PBEsol run on rhombohedral PtRh3Sr2 [#166], neutral V_Rh defect, 24-atom supercell, elemental reference states finished: formation energy = 1.20 eV
HSE06 run on rhombohedral GaY8Ge3Te4 [#166], neutral Ge_Te defect (site 2 of 2), 32-atom supercell, elemental reference states (remark: doubtful: it includes the strain energy of another functional's geometry) finished: formation energy = 2.79 eV
BEEF-vdW run on trigonal ordered PtSe1.4Te0.6 [#156], neutral V_Pt defect (site 2 of 5), 45-atom supercell, elemental reference states (remark: doubtful: it includes the strain energy of another functional's geometry) finished: formation energy = 1.81 eV
r2SCAN run on trigonal Hf6O [#162], neutral H_i defect, 28-site supercell, μ_Hf at the Hf-rich limit finished: formation energy = -0.39 eV
r2SCAN run on monoclinic Al3As2Sb [#6], neutral V_Sb defect (site 1 of 2), 48-atom supercell, elemental reference states finished: formation energy = 3.42 eV
r2SCAN+rVV10 run on orthorhombic CoLuH3 [#63], neutral V_H defect (4-fold site), 30-atom supercell, elemental reference states finished: formation energy = 1.02 eV
LDA run on Sc2Ga2Al [P4/mbm], neutral Ga vacancy, 30-atom cell, from the pure elements (remark: doubtful: it includes the strain energy of another functional's geometry) finished: formation energy = 2.04 eV
LDA run on rhombohedral Ge6SiC [#160], neutral V_Ge defect (site 1 of 6), 32-atom supercell, elemental reference states (remark: doubtful: it includes the strain energy of another functional's geometry) finished: formation energy = 2.18 eV